| crystal | space group | case | theory | highest power factor over relaxation time (with a coefficient of at least 100 microvolt per K, 300 K) [×10¹⁰ W/(m K² s)] |
|---|---|---|---|---|
| monoclinic TaVO5 | P2_1/c | conduction electrons | r2SCAN with spin–orbit coupling | 4.7 |